{"formula": "Sc2Zr3N4", "sg": "P-3m1", "case": "Au as a dilute alloying solute", "xc": "r2SCAN meta-GGA", "enthalpy of solution of Au substituting for N [eV]": 2.97, "E_sol(Au_N) at the solubility limit [eV]": 4.44, "change in supercell volume on replacing one nitrogen atom with gold [Å3]": 18.7}